Simulation summary

the reaction Rh(EtCp)(chd)* → Rh(cyclo[C(CHCH3)CHCHCHCH])(chd)* + H* on Rh(111) precovered with 5.7 NH per nm² (1.57 nm² cell, chd: 1,3-cyclohexadiene) was studied in rev-vdW-DF2 (remark: this method missed its lab check on clean surfaces' barriers; the barrier may be too high, as the path starts above the reactants' lowest state; it binds differently on the clean surface), where its ETS(covered) − ETS(clean), both relative to the gas phase equals 1.38 eV.
Within HSE06, C on O's site next to Lu on Hf's site in monoclinic HfO2 (P21/c) (charge 0, spin 1/2, on the O site with 3 Hf at a mean 2.08 Å, about C1 symmetry, nucleus: Lu with 6 O at 2.15 to 2.33 Å, part of the defect, 2.86 Å from the atom with the most spin) (remark: the isotropic part lacks core polarization) is found to have a ¹⁷⁵Lu hyperfine eigenvalue with the smallest magnitude of -8.30 MHz, a principal ¹⁷⁵Lu hyperfine value (middle in size) of -9.76 MHz and a principal ¹⁷⁵Lu hyperfine value (largest in size) of -12.3 MHz.
O at an interstitial site in low-density amorphous InGaZnO4, ρ = 5.53 g cm⁻³ (where, in charge state 0, a peroxide bond joins an O with 2.29 and 2.29 Å bonds to In and an O with 2.12, 2.22 and 2.31 Å bonds to In) was studied in HSE06 (remark: a learned potential made the glass; not checked against measurements, and a related check on crystals missed; a single hole may be bound too weakly; one site in one model; a lower form exists), where its (−1/−2) charge transition level below the CBM equals 1.42 eV and its (−1/−2) charge transition level above the VBM equals 0.96 eV.
Within B3LYP-D4/C-PCM, the first intermediate in the aqueous cleavage of the Si-Ge bond of SiH-Ge at a corner of a ten-atom cage cut from silicon and capped with H, as on a (111) face, with Si elsewhere (a cluster model of SiGe) by HF2⁻ (3 further explicit waters, etchant at 1 mol/L, associative path; at this point: adduct) is found to have a silicon–germanium separation along the bond to the leaving group of 2.545 Å, a Si–F distance to the incoming group of 1.950 Å and an angle subtended at the central atom by the added group and the leaving group of 175 degrees.
a slab model of the monoclinic Hf0.5Zr0.5O2 (-111) surface (P21/c, free-standing, 6 cation layers) (alternating Hf/Zr cation planes, unpassivated, 2 Lu_Hf + 1 V_O per 44 Å² surface cell, dopants in the top cation layer) was studied in one-shot HSE06 on r2SCAN+rVV10 orbitals and geometries (remark: the same calculation in r2SCAN+rVV10 missed its lab check), where its segregation energy of lutetium relative to the middle of the film, negative if favourable equals -0.802 eV per Lu.
substitutional carbon (C_O) with additional hydrogen near the a-SiO2/a-InGaZnO4 heterointerface (at a depth of 4.0 Å in amorphous InGaZnO4 from interface 1) was studied in HISS (remark: one site in one model; one charge is only metastable; the passivant doesn't stay bonded at the defect; includes a wider rearrangement of the stack; an unsure charge correction; its depth differs with its charge; the same calculation in HSE06 missed its lab check), where its E(+7/+6) − EV, with EV of amorphous InGaZnO4 equals 4.97 eV and its E(+5/+4) − EV, with EV of amorphous InGaZnO4 equals 5.78 eV.
Within optB88-vdW//rev-vdW-DF2, the elementary step SiHI2* → SiI2* + H* on RuSi(110) (CsCl structure, Ru/Si termination) precovered with 10.3 Si nm⁻² (0.97 nm² of surface per periodic cell) (remark: the same calculation in rev-vdW-DF2 missed its lab check on clean surfaces' barriers; the saddle has no imaginary mode on a rigid slab; the barrier may be too low, as DFT didn't follow the whole path) is found to have an activation barrier relative to the adsorbed reactant of 0.66 eV, an Ea,rev (from separately adsorbed products) of 1.30 eV and an ETS(covered) − ETS(clean), both relative to the gas phase of 0.72 eV.
Within HSE06, germanium replacing antimony in ordered AlSb0.5As0.5 (P-4m2, #115) (ordered alloy) (remark: not checked against measurements) is found to have a maximum stable charge state, q_max of 0.00 e and a lower limit of the stable charge states of -1 e.